Relaxed structures from a DFT study of P on S's site in free-standing monolayer MoS2 (2H) under 2% biaxial tension

They can include metastable forms and reference structures, such as a clean host or a free molecule. Learned potentials proposed many of the starting structures, and made any amorphous part.

A slab (Mo36PS71, charge -2, net moment 1 μB), relaxed in r2SCAN+rVV10:
108
Lattice="19.4144 0 0 -9.7072 16.8134 0 0 0 19" pbc="T T F"
S 0.002 1.868 7.931
S 3.243 1.856 7.939
S 6.473 1.865 7.948
S 9.708 1.865 7.95
S 12.944 1.865 7.947
S 16.175 1.856 7.938
S -1.608 4.682 7.938
S 1.61 4.68 7.94
S 4.85 4.667 7.945
S 8.09 4.669 7.948
S 11.326 4.669 7.948
S 14.566 4.668 7.944
S -3.233 7.476 7.945
S 0.001 7.477 7.947
S 3.235 7.476 7.946
S 6.47 7.473 7.949
S 9.708 7.472 7.949
S 12.947 7.473 7.949
S -4.851 10.275 7.95
S -1.615 10.277 7.95
S 1.617 10.277 7.949
S 4.852 10.274 7.949
S 8.09 10.278 7.949
S 11.327 10.278 7.949
S -6.466 13.078 7.948
S 3.235 13.077 7.95
S 6.468 13.078 7.947
S 9.709 13.081 7.944
S -8.075 15.882 7.941
S -4.847 15.876 7.947
S 1.616 15.878 7.949
S 4.85 15.876 7.946
S 8.078 15.882 7.94
S -3.233 13.077 7.951
S 0.001 13.076 7.951
S -1.615 15.878 7.95
Mo 0.002 0.012 9.465
Mo 3.245 -0.001 9.48
Mo 9.708 -0.001 9.483
Mo -1.609 2.798 9.464
Mo 1.612 2.797 9.465
Mo 4.851 2.798 9.475
Mo 8.089 2.801 9.482
Mo 11.328 2.8 9.481
Mo 14.566 2.798 9.474
Mo -3.23 5.606 9.474
Mo 0.001 5.61 9.479
Mo 3.231 5.605 9.475
Mo 6.47 5.602 9.479
Mo 9.708 5.603 9.481
Mo 12.947 5.602 9.479
Mo -4.85 8.406 9.481
Mo -1.617 8.409 9.482
Mo 1.618 8.409 9.482
Mo 4.851 8.406 9.481
Mo 8.089 8.407 9.481
Mo 11.327 8.407 9.481
Mo -6.468 11.211 9.482
Mo -3.234 11.209 9.484
Mo 0.001 11.209 9.484
Mo 3.235 11.209 9.483
Mo 6.47 11.211 9.481
Mo 9.708 11.214 9.48
Mo -8.087 14.014 9.475
Mo -4.85 14.012 9.483
Mo -1.616 14.011 9.485
Mo 1.618 14.011 9.484
Mo 4.852 14.012 9.481
Mo 8.089 14.014 9.475
Mo -3.233 16.81 9.483
Mo 3.236 16.81 9.481
Mo 6.466 16.812 9.479
S 3.224 1.868 11.01
S 6.467 1.868 11.014
S 9.709 1.867 11.015
S 12.951 1.867 11.012
S 16.193 1.869 11.008
S -1.61 4.66 11.008
S 1.611 4.659 11.009
S 4.846 4.666 11.008
S 8.089 4.67 11.014
S 11.328 4.67 11.013
S 14.57 4.665 11.007
S -3.232 7.469 11.014
S 0.001 7.474 11.015
S 3.234 7.469 11.014
S 6.469 7.471 11.013
S 9.708 7.472 11.013
S 12.947 7.471 11.012
S -4.852 10.273 11.016
S -1.616 10.275 11.017
S 1.618 10.276 11.017
S 4.854 10.274 11.015
S 8.091 10.279 11.013
S 11.325 10.278 11.013
S -6.472 13.082 11.014
S -3.235 13.077 11.017
S 0.001 13.076 11.018
S 3.237 13.078 11.016
S 6.474 13.083 11.013
S 9.708 13.086 11.009
S -8.095 15.893 11.008
S -4.851 15.878 11.017
S -1.615 15.879 11.018
S 1.618 15.879 11.017
S 4.853 15.878 11.015
S 8.097 15.892 11.007
P 0.001 1.869 11.069

A slab (Mo36PS71, net moment 1 μB), relaxed in HSE06:
108
Lattice="19.28 0 0 -9.64 16.697 0 0 0 19" pbc="T T F"
S 3.232 1.84 7.964
S 16.048 1.84 7.965
S 0 1.855 7.972
S 6.437 1.85 7.968
S 9.641 1.852 7.971
S 12.844 1.85 7.969
S 4.821 4.638 7.965
S 8.035 4.637 7.967
S 11.246 4.638 7.968
S 14.459 4.638 7.967
S -1.603 4.661 7.965
S 1.603 4.661 7.964
S -3.214 7.431 7.97
S 0 7.434 7.972
S 3.214 7.431 7.968
S 6.427 7.422 7.967
S 9.641 7.421 7.968
S 12.853 7.422 7.969
S -4.817 10.205 7.972
S -1.606 10.21 7.975
S 1.605 10.21 7.974
S 4.817 10.205 7.97
S 8.033 10.203 7.967
S 11.248 10.203 7.968
S -6.417 12.98 7.969
S -3.207 12.984 7.975
S 0 12.986 7.978
S 3.207 12.985 7.974
S 6.418 12.981 7.968
S 9.64 12.986 7.966
S -8.011 15.761 7.964
S -4.808 15.762 7.972
S -1.602 15.765 7.975
S 1.602 15.765 7.975
S 4.808 15.763 7.972
S 8.011 15.761 7.964
Mo 9.64 -0.001 9.504
Mo 1.633 2.798 9.49
Mo 4.83 2.778 9.491
Mo 8.037 2.783 9.497
Mo 11.244 2.783 9.498
Mo 14.45 2.778 9.492
Mo 17.648 2.798 9.491
Mo -3.214 5.576 9.492
Mo 0 5.583 9.5
Mo 3.214 5.576 9.491
Mo 6.428 5.566 9.494
Mo 9.64 5.566 9.496
Mo 12.852 5.566 9.495
Mo 8.034 8.348 9.495
Mo 11.246 8.348 9.496
Mo -4.821 8.351 9.499
Mo -1.608 8.356 9.501
Mo 1.608 8.356 9.5
Mo 4.822 8.351 9.497
Mo -6.425 11.128 9.498
Mo -3.212 11.132 9.504
Mo 0 11.134 9.506
Mo 3.213 11.132 9.503
Mo 6.425 11.128 9.497
Mo 9.64 11.13 9.494
Mo -8.024 13.908 9.491
Mo -4.813 13.909 9.501
Mo -1.604 13.913 9.507
Mo 1.605 13.913 9.506
Mo 4.814 13.909 9.5
Mo 8.024 13.908 9.491
Mo -6.412 16.688 9.499
Mo -3.206 16.694 9.5
Mo 3.206 16.694 9.501
Mo 6.412 16.688 9.5
Mo 9.64 16.667 9.49
P 0.001 1.855 10.937
S 3.233 1.849 11.02
S 16.048 1.849 11.022
S 6.433 1.855 11.025
S 9.64 1.857 11.029
S 12.847 1.855 11.026
S 4.821 4.638 11.018
S 8.033 4.64 11.023
S 11.246 4.64 11.024
S 14.46 4.638 11.02
S -1.611 4.657 11.022
S 1.612 4.657 11.021
S -3.216 7.426 11.026
S 0.001 7.434 11.029
S 3.217 7.426 11.024
S 6.428 7.42 11.023
S 9.64 7.421 11.024
S 12.852 7.42 11.025
S -4.822 10.203 11.029
S -1.607 10.206 11.034
S 1.608 10.206 11.033
S 4.822 10.202 11.028
S 8.035 10.203 11.023
S 11.245 10.203 11.024
S -6.423 12.981 11.025
S -3.212 12.984 11.034
S 0 12.986 11.036
S 3.212 12.984 11.033
S 6.424 12.981 11.025
S 9.64 12.986 11.018
S -8.019 15.756 11.021
S -4.809 15.763 11.029
S -1.604 15.769 11.033
S 1.604 15.769 11.034
S 4.809 15.763 11.029
S 8.019 15.756 11.021

A slab (Mo36PS71, charge -1), relaxed in HSE06:
108
Lattice="19.28 0 0 -9.64 16.697 0 0 0 19" pbc="T T F"
S 3.222 1.841 7.949
S 16.058 1.841 7.948
S 0 1.855 7.937
S -1.599 4.653 7.948
S 1.599 4.652 7.949
S -8.017 15.769 7.949
S 8.017 15.769 7.949
S 6.43 1.851 7.96
S 9.64 1.852 7.963
S 12.851 1.851 7.959
S 4.818 4.636 7.957
S 8.033 4.636 7.961
S 11.247 4.636 7.961
S 14.462 4.637 7.956
S -3.211 7.425 7.959
S 0 7.429 7.959
S 3.211 7.425 7.959
S 6.425 7.421 7.961
S 9.64 7.421 7.962
S 12.856 7.421 7.961
S -4.818 10.205 7.963
S -1.605 10.207 7.963
S 1.606 10.207 7.963
S 4.818 10.205 7.963
S 8.032 10.205 7.961
S 11.248 10.205 7.961
S -6.421 12.986 7.959
S -3.21 12.986 7.963
S 0 12.986 7.964
S 3.21 12.986 7.963
S 6.422 12.986 7.959
S 9.64 12.989 7.957
S -4.813 15.765 7.96
S -1.604 15.767 7.963
S 1.604 15.767 7.963
S 4.813 15.765 7.959
Mo 0 0.005 9.464
Mo -1.602 2.78 9.463
Mo 1.602 2.78 9.464
Mo 4.82 2.779 9.481
Mo 8.033 2.78 9.489
Mo 11.247 2.78 9.489
Mo 14.461 2.779 9.48
Mo -3.21 5.567 9.48
Mo 0 5.574 9.484
Mo 3.21 5.567 9.48
Mo 6.424 5.564 9.486
Mo 9.64 5.565 9.488
Mo 12.856 5.564 9.486
Mo -4.818 8.349 9.489
Mo 4.818 8.349 9.489
Mo 8.033 8.349 9.488
Mo 11.248 8.349 9.488
Mo -1.605 8.352 9.489
Mo 1.606 8.352 9.489
Mo -6.424 11.133 9.489
Mo -3.211 11.132 9.492
Mo 0 11.133 9.492
Mo 3.212 11.132 9.491
Mo 6.425 11.133 9.489
Mo 9.64 11.134 9.486
Mo -8.031 13.916 9.481
Mo -4.816 13.913 9.489
Mo -1.605 13.913 9.492
Mo 1.605 13.913 9.492
Mo 4.816 13.913 9.489
Mo 8.031 13.916 9.48
Mo -6.419 16.693 9.484
Mo -3.21 16.694 9.489
Mo 0 16.695 9.491
Mo 3.211 16.694 9.489
Mo 6.42 16.693 9.483
S 3.198 1.855 11.006
S 6.422 1.854 11.015
S 9.64 1.854 11.017
S 12.859 1.854 11.014
S 16.082 1.855 11.006
S -1.599 4.624 11.006
S 1.599 4.624 11.006
S 4.812 4.633 11.008
S 8.031 4.637 11.015
S 11.249 4.637 11.015
S 14.468 4.633 11.008
S -3.21 7.417 11.014
S 0 7.422 11.016
S 3.21 7.417 11.014
S 6.425 7.419 11.015
S 9.64 7.421 11.015
S 12.856 7.419 11.015
S -4.819 10.204 11.017
S -1.606 10.204 11.019
S 1.606 10.204 11.019
S 4.82 10.204 11.017
S 8.034 10.206 11.015
S 11.246 10.206 11.015
S -6.428 12.991 11.014
S -3.212 12.986 11.02
S 0 12.986 11.021
S 3.213 12.986 11.019
S 6.429 12.992 11.014
S 9.64 12.996 11.008
S -8.041 15.783 11.006
S -4.819 15.769 11.016
S -1.606 15.769 11.02
S 1.607 15.769 11.019
S 4.819 15.769 11.016
S 8.041 15.783 11.006
P 0 1.855 11.063

A slab (Mo36PS71, charge +1), relaxed in rev-vdW-DF2:
108
Lattice="19.4005 0 0 -9.7003 16.8013 0 0 0 19" pbc="T T F"
S 8.085 4.667 7.95
S 9.7 7.467 7.95
S 0 1.867 7.96
S 3.243 1.852 7.963
S 6.475 1.862 7.954
S 9.701 1.865 7.95
S 12.926 1.862 7.956
S 16.157 1.852 7.964
S -1.609 4.683 7.964
S 1.609 4.683 7.963
S 4.85 4.667 7.954
S 11.316 4.667 7.95
S 14.551 4.667 7.955
S -3.233 7.476 7.956
S 0 7.479 7.959
S 3.233 7.476 7.956
S 6.467 7.468 7.95
S 12.933 7.468 7.951
S -4.848 10.268 7.951
S -1.615 10.273 7.951
S 1.616 10.273 7.952
S 4.848 10.269 7.951
S 8.083 10.267 7.951
S 11.317 10.267 7.95
S -6.459 13.063 7.955
S -3.227 13.066 7.951
S 0 13.068 7.951
S 3.228 13.066 7.952
S 6.459 13.064 7.956
S 9.7 13.068 7.955
S -8.066 15.866 7.963
S -4.84 15.862 7.957
S -1.612 15.864 7.951
S 1.612 15.864 7.952
S 4.84 15.862 7.959
S 8.065 15.866 7.964
Mo 1.623 2.804 9.505
Mo 4.859 2.795 9.496
Mo 8.088 2.8 9.496
Mo 11.312 2.8 9.497
Mo 14.542 2.795 9.497
Mo 17.777 2.804 9.505
Mo -3.233 5.61 9.497
Mo 0 5.622 9.51
Mo 3.233 5.61 9.496
Mo 6.467 5.6 9.496
Mo 9.7 5.601 9.496
Mo 12.934 5.6 9.496
Mo -4.852 8.405 9.497
Mo -1.618 8.411 9.501
Mo 1.618 8.411 9.501
Mo 4.852 8.405 9.497
Mo 8.084 8.401 9.496
Mo 11.317 8.401 9.496
Mo -6.464 11.197 9.496
Mo -3.231 11.202 9.498
Mo 0 11.205 9.499
Mo 3.231 11.202 9.499
Mo 6.464 11.197 9.498
Mo 9.7 11.201 9.496
Mo -8.075 13.996 9.496
Mo -4.841 13.995 9.499
Mo -1.613 13.999 9.499
Mo 1.613 13.999 9.5
Mo 4.841 13.995 9.501
Mo 8.075 13.996 9.497
Mo -6.448 16.79 9.508
Mo -3.224 16.797 9.499
Mo 0 16.799 9.498
Mo 3.223 16.797 9.501
Mo 6.448 16.79 9.511
Mo 9.7 16.793 9.505
P 0 1.866 11.028
S 3.25 1.861 11.042
S 6.477 1.864 11.041
S 9.7 1.866 11.045
S 12.924 1.865 11.043
S 16.151 1.861 11.044
S -1.619 4.684 11.044
S 1.62 4.683 11.043
S 4.852 4.667 11.039
S 8.084 4.668 11.042
S 11.316 4.668 11.042
S 14.549 4.668 11.04
S -3.236 7.477 11.043
S 0 7.49 11.05
S 3.236 7.476 11.042
S 6.468 7.467 11.042
S 9.7 7.467 11.041
S 12.932 7.468 11.042
S -4.85 10.268 11.045
S -1.617 10.275 11.047
S 1.617 10.275 11.048
S 4.849 10.268 11.046
S 8.084 10.266 11.042
S 11.317 10.266 11.042
S -6.46 13.061 11.042
S -3.227 13.064 11.046
S 0 13.068 11.046
S 3.227 13.064 11.048
S 6.46 13.06 11.043
S 9.701 13.066 11.04
S -8.07 15.857 11.043
S -4.83 15.857 11.048
S -1.61 15.865 11.046
S 1.609 15.864 11.047
S 8.071 15.857 11.044
S 4.83 15.857 11.05

A slab (Mo36PS71, net moment 1 μB), relaxed in rev-vdW-DF2:
108
Lattice="19.4005 0 0 -9.7003 16.8013 0 0 0 19" pbc="T T F"
S 8.084 4.666 7.95
S 6.466 7.467 7.95
S 9.7 7.467 7.949
S 12.934 7.468 7.95
S 8.082 10.267 7.95
S 11.317 10.268 7.95
S -0.001 1.866 7.955
S 3.243 1.852 7.955
S 6.473 1.862 7.952
S 9.701 1.865 7.95
S 12.928 1.862 7.953
S 16.157 1.852 7.957
S -1.609 4.683 7.957
S 1.608 4.683 7.957
S 4.848 4.666 7.951
S 11.317 4.666 7.95
S 14.552 4.666 7.953
S -3.233 7.474 7.953
S 0 7.478 7.955
S 3.232 7.475 7.953
S -4.848 10.268 7.95
S -1.616 10.272 7.951
S 1.616 10.272 7.951
S 4.848 10.268 7.951
S -6.46 13.064 7.952
S -3.229 13.065 7.95
S 0 13.067 7.951
S 3.229 13.066 7.951
S 6.459 13.064 7.952
S 9.699 13.069 7.951
S -8.066 15.865 7.955
S -4.841 15.862 7.953
S -1.613 15.864 7.95
S 1.613 15.865 7.951
S 4.84 15.862 7.956
S 8.064 15.866 7.957
Mo 1.624 2.804 9.499
Mo 4.857 2.795 9.495
Mo 8.087 2.799 9.497
Mo 11.314 2.799 9.498
Mo 14.544 2.796 9.497
Mo 17.776 2.804 9.501
Mo -3.233 5.608 9.496
Mo -0.001 5.619 9.507
Mo 3.232 5.608 9.496
Mo 6.466 5.6 9.496
Mo 9.7 5.6 9.496
Mo 12.934 5.6 9.497
Mo -4.851 8.404 9.498
Mo -1.617 8.409 9.5
Mo 1.617 8.409 9.5
Mo 4.851 8.403 9.498
Mo 8.083 8.401 9.496
Mo 11.317 8.401 9.496
Mo -6.465 11.198 9.497
Mo -3.232 11.201 9.499
Mo 0 11.204 9.5
Mo 3.231 11.202 9.499
Mo 6.464 11.198 9.498
Mo 9.7 11.202 9.496
Mo -8.076 13.997 9.495
Mo -4.843 13.996 9.499
Mo -1.614 13.999 9.499
Mo 1.614 13.999 9.5
Mo 4.842 13.996 9.5
Mo 8.075 13.997 9.496
Mo -6.451 16.792 9.505
Mo -3.226 16.797 9.499
Mo 0 16.799 9.499
Mo 3.225 16.797 9.501
Mo 6.45 16.792 9.507
Mo 9.7 16.791 9.499
P -0.001 1.866 11.035
S 3.245 1.861 11.044
S 6.473 1.864 11.044
S 9.7 1.866 11.046
S 12.927 1.865 11.045
S 16.156 1.861 11.046
S -1.618 4.679 11.045
S 1.617 4.679 11.045
S 4.849 4.666 11.04
S 8.083 4.667 11.043
S 11.316 4.668 11.044
S 14.551 4.667 11.042
S -3.235 7.473 11.045
S 3.235 7.473 11.044
S 6.467 7.467 11.044
S 9.7 7.467 11.043
S 12.933 7.468 11.044
S -4.85 10.268 11.046
S -1.617 10.273 11.048
S 1.617 10.273 11.049
S 4.849 10.267 11.046
S 8.084 10.267 11.044
S 11.316 10.268 11.043
S -6.462 13.064 11.044
S -3.229 13.065 11.048
S 0 13.068 11.048
S 3.228 13.065 11.048
S 6.462 13.063 11.045
S 9.7 13.069 11.041
S -8.073 15.861 11.043
S -4.836 15.859 11.048
S -1.613 15.865 11.047
S 1.611 15.865 11.048
S 8.073 15.861 11.045
S 0 7.485 11.05
S 4.835 15.859 11.051

A slab (Mo36PS71, charge -1), relaxed in rev-vdW-DF2:
108
Lattice="19.4005 0 0 -9.7003 16.8013 0 0 0 19" pbc="T T F"
S 0.001 1.866 7.917
S 3.239 1.854 7.924
S 6.468 1.862 7.93
S 9.7 1.864 7.932
S 12.933 1.862 7.93
S 16.162 1.854 7.924
S -1.608 4.678 7.924
S 1.608 4.678 7.925
S 4.846 4.664 7.928
S 8.082 4.664 7.932
S 11.318 4.664 7.931
S 14.554 4.665 7.929
S -3.23 7.471 7.93
S 0 7.474 7.93
S 3.23 7.471 7.931
S 6.464 7.467 7.932
S 9.7 7.467 7.932
S 12.936 7.468 7.931
S -4.848 10.269 7.932
S -1.615 10.27 7.932
S 1.615 10.271 7.932
S 4.848 10.269 7.932
S 8.082 10.27 7.932
S 11.318 10.27 7.932
S -6.462 13.068 7.93
S -3.23 13.067 7.932
S 0 13.068 7.932
S 3.23 13.068 7.932
S 6.462 13.069 7.93
S 9.7 13.073 7.929
S -8.07 15.869 7.924
S -4.844 15.865 7.93
S -1.615 15.865 7.932
S 1.615 15.865 7.932
S 4.845 15.864 7.93
S 8.069 15.869 7.925
Mo 0 0.007 9.462
Mo -1.61 2.797 9.462
Mo 1.611 2.796 9.462
Mo 4.85 2.796 9.472
Mo 8.083 2.797 9.478
Mo 11.318 2.797 9.478
Mo 14.551 2.796 9.472
Mo -3.229 5.602 9.472
Mo 0 5.609 9.478
Mo 3.229 5.601 9.473
Mo 6.464 5.598 9.476
Mo 9.7 5.599 9.477
Mo 12.937 5.599 9.476
Mo -4.847 8.402 9.478
Mo -1.615 8.405 9.479
Mo 1.615 8.405 9.479
Mo 4.847 8.402 9.478
Mo 8.082 8.401 9.478
Mo 11.318 8.401 9.477
Mo -6.464 11.203 9.478
Mo -3.231 11.202 9.479
Mo 0 11.203 9.48
Mo 3.231 11.202 9.48
Mo 6.464 11.203 9.478
Mo 9.7 11.205 9.476
Mo -8.08 14.004 9.472
Mo -4.845 14 9.479
Mo -1.615 14 9.48
Mo 1.615 14 9.48
Mo 4.845 14 9.479
Mo 8.08 14.004 9.473
Mo -6.459 16.797 9.477
Mo -3.23 16.798 9.478
Mo 0 16.799 9.479
Mo 3.23 16.797 9.479
Mo 6.459 16.797 9.478
S 3.22 1.865 11.019
S 6.463 1.865 11.024
S 9.701 1.865 11.025
S 12.938 1.865 11.024
S 16.181 1.866 11.02
S -1.61 4.656 11.019
S 1.609 4.655 11.02
S 4.842 4.662 11.019
S 8.081 4.665 11.023
S 11.319 4.665 11.023
S 14.558 4.663 11.019
S -3.23 7.465 11.024
S 0 7.471 11.027
S 3.23 7.465 11.024
S 6.464 7.465 11.023
S 9.7 7.467 11.023
S 12.936 7.466 11.023
S -4.848 10.268 11.026
S -1.616 10.269 11.027
S 1.616 10.269 11.027
S 4.849 10.268 11.026
S 8.083 10.27 11.024
S 11.317 10.27 11.023
S -6.467 13.072 11.024
S -3.231 13.067 11.027
S 0 13.068 11.028
S 3.231 13.068 11.027
S 6.467 13.072 11.024
S 9.701 13.077 11.019
S -8.089 15.881 11.019
S -4.847 15.867 11.026
S -1.616 15.867 11.027
S 1.615 15.866 11.027
S 4.847 15.866 11.027
S 8.09 15.88 11.02
P 0 1.866 11.083
